Calculated properties

HSE06 on r2SCAN geometries gives a Zn atom (bonded to 4 O; 4.00 Å from the defect) at an O vacancy (charge 0; the missing O was bonded to 1 In and 2 Ga; nearest metals Ga at 1.9 Å, In at 2.2 Å, Ga at 3.0 Å, In at 3.0 Å and Zn at 3.5 Å) in amorphous InGaZnO$_4$ (remark: such values missed their lab check; a learned potential made the glass; includes a lasting rearrangement of the glass; the sign means little, as η is near 1) a zinc-67 quadrupolar coupling C_Q of 30.5 MHz.